With LAK on r2SCAN geometries, we obtain for an O atom (neighbours In at 2.15 Å (which has 6 O), In at 2.16 Å (5 O), In at 2.18 Å (6 O), In at 2.31 Å (5 O); 2.44 Å from the defect) at an O vacancy holding one H (charge +1; as H on metal; the missing O was bonded to 4 In; nearest metals In at 2.1 Å, In at 2.2 Å, In at 2.2 Å, In at 2.4 Å and In at 3.8 Å) in amorphous In-Zn oxide (In:Zn = 5:1) (remark: such values missed their lab check; a learned potential made the glass; includes a lasting rearrangement of the glass) a ¹⁷O quadrupolar coupling constant C_Q of 2.19 MHz and an EFG asymmetry parameter η of 0.36.
Calculations on the recoil ejection of H2O from the surface of rearranged form of bare monoclinic HfO2(001), then modified (added HCl: 11.4 per nm²) (kick along the outward normal to the group H2O as a whole, which has 1 O-Hf bond to the surface and whose O lies 2.31 Å below the highest atom, 1.06 nm² cell at 0 K) with r2SCAN+rVV10 on r2SCAN geometries (remark: not checked against measurements) yield a frozen-fragment dissociation energy for loss of neutral H2O of 1.96 eV.
With DD-PBE0 on HSE06 geometries, we obtain for the H_i–La_Hf complex in hafnon (hafnium orthosilicate) (charge +1, spin 1/2, about C1 symmetry, nucleus: La with 8 O at 2.24 to 2.50 Å and 1 H at 2.64 Å, part of the defect, 4.79 Å from the atom with the most spin) (remark: the defect's images may have set the spin's place) a local spin population from Voronoi analysis of 0.004 electrons.
With PBEsol ΔSCF on r2SCAN+rVV10 geometries, we obtain for a B atom (bonded to 3 Cl, and to N of the surface) of intact adsorbed BCl3 on amorphous Si3N4 with 4.3 F and 4.3 NH per nm² (coverage 0.86 per nm²) (remark: its lab check passed, but had no case like this; one small patch, and a learned potential made the glass; the surface is metastable, as it has a lower form) a B 1s binding energy (referenced to the vacuum level of the adsorbate-free surface, calibrated to one measured line) of 197.21 eV.
With r2SCAN+rVV10, we obtain for La-doped antipolar orthorhombic Pbca ZrO2 with 6.25% La on the cation sites and 1.56% charge-compensating O vacancies on the O sites (clamped to the polar phase's (001) plane at -1% biaxial strain, in its own lowest orientation, one quasi-random Zr30La2O63 cell) an effective coordination number around La of 6.6, an average bond length of La of 2.388 Å, an effective coordination number around Zr of 6.7, an average bond length of Zr of 2.143 Å, an effective coordination number around O of 3.4 and an average bond length of O of 2.146 Å.
Calculations on Sb_Ga in zinc blende gallium(III) arsenide (F-43m, cubic) (net spin 1 μB at charge +1 and 0 μB at charge 0) with DD-r2SCAN (remark: such barriers missed their lab check, and real ones can be far lower) yield a ΔE_b for electron capture, q = +1 (classical, from potential energy curves along the configuration coordinate) of 0.03 eV, a ΔE_b for e⁻ capture (Marcus), initial charge state +1 of 0.02 eV, a classical barrier for hole capture at charge state 0 (configuration-coordinate diagram) of 1.57 eV and a hole capture barrier from Marcus theory (initial charge state 0) of 1.72 eV.
Calculations on the band of the symmetric N-C stretch of CH3 bonded to N (one mode per cell) at the reacting site before the step O-H* + O-SiMe2(NMe2)* → (O)2SiMe2* + HNMe2 (earlier: SiMe2(NMe2)2 binds at O-H and loses NMe2 as HNMe2) on a-InGaZnO4 with 6.9 surface OH sites per nm² (1.2 nm² cell) with rev-vdW-DF2 (remark: such values missed their lab check in r2SCAN+rVV10; one small patch, and a learned potential made the glass) yield a vibrational frequency in the harmonic approximation of 918 cm⁻¹.
Calculations on Mg on Ga's site near the interface of amorphous HfO2 on amorphous InGa3Zn2O8 (0.5 Å into the amorphous InGa3Zn2O8 from interface 2, at a site bonded to 4 O) with DFT-HSE06 (remark: one site in one model) yield a spin-only total magnetic moment of the supercell, charge state +1 of 0.00 μ_B, a Mg–O bond length, the shortest bond of the Mg atom, in charge state +1 of 2.019 Å and a Q(Mg) from IAO analysis, charge state +1 of 1.66 e.
With DFT-r2SCAN, we obtain for an O atom (bonded to 3 In; 3.15 Å from the defect) at an O vacancy holding one H (charge -1; as H on metal; the missing O was bonded to 2 In and 1 Ga; nearest metals Ga at 1.9 Å, In at 2.1 Å, In at 2.3 Å, In at 3.2 Å and Ga at 3.3 Å) in In-Ga-O in the amorphous phase (In:Ga at. ratio 2:1) (remark: not checked against measurements; a learned potential made the glass; metals trap two of the electrons, and in HSE06 such forms are almost never as stable as charge +1; without the cell's charged background, about 0.2 eV higher per unit of positive charge; with the core hole its sign may differ) an initial-state O 1s core-level shift (CLS) from the mean O binding energy in the defect-free film of 0.01 eV and an initial-state O 1s core-level shift (CLS) from the same atom's binding energy in the pristine structure of 0.04 eV.
With DD-PBE0 on HSE06 geometries, we obtain for the P_Si–N_O complex in zirconium orthosilicate (I41/amd, tetragonal) (charge -1, spin 1/2, about C1 symmetry, nucleus: Zr with 8 O at 2.20 to 2.32 Å, with the most spin) (remark: hardly checked against measurements for such a metal; this charge is never the stable one; much of the isotropic part may be the PAW potential's error; the isotropic part is numerically unsure by about 3 MHz; the orbital term is left out, and may be large; the isotropic part lacks core polarization) a ⁹¹Zr Fermi contact term A_iso of 180 MHz.
With r2SCAN+rVV10, we obtain for the band of the Si-Cl stretch of Cl bonded to Si (one mode per cell) at the reacting site after the step SiHCl3(g) → SiHCl2* + Cl* (at the two atoms of one dimer (bare Si and bare Si)) on Si(001)-2×1 with adsorbed Cl on all spectator sites (2.4 nm² cell) (remark: the product may have lower forms) a bond length averaged over the stretching bonds of 2.063 Å and a k_∥ (Cartesian, interatomic, along the bond) of 14.3 eV/Å².
Calculations on SiCl4 adsorbed on Si-terminated tetragonal MoSi2(112) precovered with 19.4 Mo per nm² (1.24 nm² cell) with rev-vdW-DF2 (remark: an adsorbed state may be short-lived; it may split as it lands) yield a net charge of the adsorbed species by Bader analysis of -0.25 e, a Δφ on adsorption of -0.36 eV and a highest harmonic wavenumber of the adsorbate of 570 cm⁻¹.